Calculated properties

r2SCAN meta-GGA predicts that a Nb substitutional on Al in sodalite-type tetracalcium trialuminate (1-in-12 replacement) has a computed largest gap near E_F of 3.358 eV and a computed occupied-unoccupied gap of 1.208 eV.

MS0 gives a Sn substitutional on Si (site 3 of 6) in Ge1 Si3 (P3m1) (1-in-24 replacement) (remark: doubtful: it includes the strain energy of another functional's geometry) a substitution energy of 0.8 eV.

PBEsol+SOC gives W substituting for Ge in GeCu2O4 (Fddd) (1 in 4) (remark: doubtful: the moment doesn't fit the electron count, so bands are partly filled on this k-mesh) a total magnetization of the cell of 1.399 Bohr magnetons, a maximum local spin moment of 0.449 Bohr magnetons and a largest magnitude of the atomic orbital moment μ_L of 0.033 Bohr magnetons.

HSE06 hybrid DFT predicts that a Ru substitutional on Nb in orthorhombic perovskite potassium niobate (1-in-8 replacement) has a computed largest gap near E_F of 2.638 eV, a computed occupied-unoccupied gap of 2.638 eV, a total magnetization of the cell of 3 Bohr magnetons and a maximum local spin moment of 1.584 Bohr magnetons.

DSH gives a neutral Ga vacancy (site 2 of 2) in Ga3 In2 N5 (Imm2) (30-atom simulation cell) a total magnetization of the cell of 3 Bohr magnetons and a maximum local spin moment of 0.624 Bohr magnetons.

r2SCAN+D3(BJ)-ATM gives a neutral Ga-on-As antisite (next to 3 B) in InGaB2As4 (P1) (32-atom cell, from the pure elements) an energy of formation of 1.4 eV.

r2SCAN meta-GGA predicts that a neutral Zn vacancy in RuCu3Zn4 (P4/mmm) (32-atom cell) has a D(E) averaged from about 0.4 eV below to about 0.4 eV above E_F of 0.349 states/eV per atom.

PBEsol+DMFT predicts that D1a TiCu₄ has a largest paramagnetic-state d-shell local moment at long times of 0.236 Bohr magnetons, a maximum instantaneous local moment of a d shell of 1.687 Bohr magnetons and a quasi-particle mass in units of the bare band mass of 1.189.

r2SCAN+D3(BJ)-ATM gives Al1 As4 Ga3 (R3m) a computed largest gap near E_F of 1.212 eV and a computed occupied-unoccupied gap of 1.212 eV. In the lab, Ga0.75Al0.25As (alloy, F-43m) shows a band gap of 1.81 eV (film, 300 K, direct, reflectivity).

r2SCAN meta-GGA gives C1 Co1 Fe2 Y1 (P4/mmm) (remark: doubtful) a net spin moment of 0.5 Bohr magnetons per atom.

r2SCAN+SOC predicts that a neutral W-on-Ti antisite (site 3 of 4) in Ti4WAl2C3 (R3m) (40-atom cell) has a D(E) averaged from about 0.4 eV below to about 0.4 eV above E_F of 0.376 states/eV per atom.

DFT (PBEsol) gives Al3 Cu1 Ru2 (P4/nmm) a D(E) averaged from about 0.4 eV below to about 0.4 eV above E_F of 0.337 states/eV per atom, a polycrystalline shear modulus in the Voigt-Reuss-Hill approximation of 94.73 GPa, a VRH Young's modulus of 243.4 GPa, an elastic tensor component C11 of 345.6 GPa, an elastic tensor component C12 of 86.97 GPa and an elastic tensor component C13 of 133.0 GPa.

r2SCAN meta-GGA gives a neutral Ge vacancy in Au1 Ca3 Ge2 In3 (P31m) (27-atom simulation cell) a mean outward relaxation of the nearest neighbours around the defect of -0.021 Å and a greatest distance moved by any host atom of 0.096 Å.

HISS predicts that a neutral Cl vacancy (site 2 of 2) in Cl5 Cs2 F1 Ir1 (I4mm) (36-atom simulation cell) has a total magnetization of the cell of 3 Bohr magnetons and a maximum local spin moment of 0.636 Bohr magnetons.

r2SCAN meta-GGA gives a (110)-oriented surface of O1 Ru1 Zr3 (Cmcm) (9.4 Å thin film) a surface energy per unit area of 2.0 J/m2.

HSE06 hybrid DFT predicts that a F substitutional on Cl in Ba4 Cl1 Sb1 Te2 (I4/mmm) (1-in-5 replacement) has a computed largest gap near E_F of 1.354 eV and a computed occupied-unoccupied gap of 1.354 eV.